DFT results

RhPt2Zr2Y (I4mm); GGA-PBEsol (remark: doubtful: the cell and its end members may not have kept one structure); energy of mixing from YZr2Rh3 and YZr2Pt3 in the P4/mmm structure: 0.084 meV/atom
PtRh2Zr2Y (I4/mmm); HSE06 hybrid DFT (remark: doubtful: the cell and its end members may not have kept one structure); energy of mixing from YZr2Rh3 and YZr2Pt3 in the P4/mmm structure: -3.105 meV/atom